Task: estimate the r2SCAN result for the bound S–vacancy pair, with the vacancy on the Ta site, in TaSi2 (P6_222, hexagonal) (S coordination: 5 Si + 1 Ta).
Answer: minimum S-Si distance 2.18 Å, minimum S-Ta distance 2.61 Å and S–vacancy distance (vacancy on the nearest ideal Ta site) 0.93 Å